## Ti4N (#221)
r2SCAN results
mean atomic volume: 14 Å3/atom

## Co4Pd3 (I4/mmm)
revTPSS results
E_f: 0.0 eV per atom

## UHfNb2C4 (P2/m)
r2SCAN results
mean atomic volume: 12 Å3/atom

## W2Mo (#69)
r2SCAN results
E_f: 0.0 eV per atom

## Hf5N4 (#87), spin polarisation off
r2SCAN results
bulk modulus: 242 GPa

## NiGeSi (F-43m), (100) surface, no spin
RPBE results
electron work function: 4.5 eV

## LaMgSi2 (#141), (110) surface plane
r2SCAN results
electron work function: 3.7 eV

## double perovskite Ba2NiWO6, start: r²SCAN
spin-polarised G₀W₀@r2SCAN (with r2SCAN+U's spin-orbit coupling added) results
fundamental gap from one-shot GW on top of r2SCAN with SOC included: 3.96 eV
conduction band edge spin splitting (r2SCAN+G0W0 with SOC): 0.00 eV
r2SCAN+G0W0+SOC separation between the conduction band edge and the lowest unoccupied d state: 0.00 eV

## Hg3ZnSe4 (I-42m), interstitial Ar
r2SCAN+rVV10 results
remark: with the framework broken
Ar–host binding energy for a single guest atom: -2.03 eV

## NaTa3N5 (#63), compare: mixture
BEEF-vdW against the same mixture relaxed again results
BEEF-vdW energy relative to the mixture of competing phases: 45 meV per atom

## Cu2GeSe2S (#44)
r2SCAN+rVV10 results
density: 5.35 g/cm^3
energy relative to competing phases: 33 meV per atom
energy of cohesion: 3.77 eV per atom
electronic DOS g(E_F): 0.15 per eV per atom

## Ba2ZnSb2 (#72), start: r²SCAN
GW (G₀W₀@r2SCAN) results
theoretical E_gap: 1.0 eV

## rock-salt ZrC (Fm-3m), (100) surface
r2SCAN results
fluorine adsorption energy calculated with the r²SCAN functional: -0.818 eV

## Y16Bi15MnO48 (P1)
r2SCAN results
density: 7.16 g/cm^3
energy of cohesion: 5.54 eV per atom

## Ba2HoBiO6 (#225)
r2SCAN results
remark: 4f moments left out
total magnetic moment per atom: 0.0 μB/atom

## Ba2Ir3O8 (#166)
r2SCAN results
bulk modulus: 123 GPa

## Ni5Ge3 (#15), temperature: 1600
PET-MAD, by classical dynamics at 300 K results
linear thermal expansion coefficient at 300 K from molecular dynamics with a universal interatomic potential: 16.8 10⁻⁶/K

## Ag2HgSiSe3S (#8), Fe in an interstitial position
the study of a defect (r2SCAN+rVV10, against HSE06's band edges) results
defect formation energy E_f (E_F at midgap, most favorable chemical potentials): 1.11 eV
midgap interstitial formation energy E_form relative to the elemental phase: 0.80 eV

## TiRhGe (#62), (112) surface plane
r2SCAN results
electron work function: 4.6 eV

## Li2TaNbO6 (#146)
r2SCAN results
density: 6.05 g/cm^3
energy relative to competing phases: 2 meV per atom
energy of cohesion: 6.33 eV per atom

## AgIn4AlSe8 (#3)
G₀W₀@r2SCAN (with r2SCAN's spin-orbit coupling added) results
theoretical minimum direct band gap (G0W0+SOC): 1.56 eV
theoretical direct QP gap minus fundamental QP gap (G_0W_0, SOC included): 0.13 eV

## LiInGeSe4 (#82), spin polarisation off
r2SCAN+rVV10 results
density: 4.73 g/cm^3
energy of cohesion: 3.45 eV per atom

## monoclinic wolframite ScNbO4
HSE06 results
mean atomic volume: 12 Å3/atom

## TbNb2Al4 (#139), (112) surface plane
r2SCAN results
electron work function: 3.9 eV

## YFe2B2 (I4/mmm), (001) surface
RPBE results
remark: on (001), next to B, Fe and Y
RPBE activation energy for N2* dissociation: 1.43 eV
dissociative adsorption barrier of gas-phase N2 (RPBE): 1.02 eV
RPBE dissociative adsorption energy of N2 (adjacent fragments): -1.23 eV
RPBE transition-state energy for N2 dissociation: 1.024 eV

## Ta3GeN (#63)
r2SCAN results
mean atomic volume: 14 Å3/atom

## Ba2WO5 (#62), (001) surface plane, atoms: as cut
r2SCAN+rVV10 results
ionization energy (IE) calculated with a semilocal XC functional: 3.37 eV
electron affinity E_ea calculated with a semilocal XC functional: 0.12 eV

## HoOF (#166)
r2SCAN results
separation between the STH level and the top of the valence band: 2.71 eV
hole self-trapping energy: 0.959 eV

## Hf2Ge (#140), (110) surface plane
r2SCAN results
surface energy per unit area: 2.5 J/m^2

## Ta3Te2 (I4/mmm), (001) surface
RPBE results
energy of hydrogen adsorption with the revised Perdew–Burke–Ernzerhof (RPBE) functional: 0.46 eV

## Pb2Bi2NiTi3O12 (#1)
r2SCAN+U results
mean atomic volume: 13 Å3/atom

## WN2 (#181)
HSE06 results
total magnetic moment per atom: 0.0 μB/atom